PET-OMat-S+D3(BJ) (machine-learned potential) run on monoclinic Ga2 S1 Se2 (Cm), (010) face, thickness t = 5.6 Å finished: γ_surf = 0.6 J m⁻²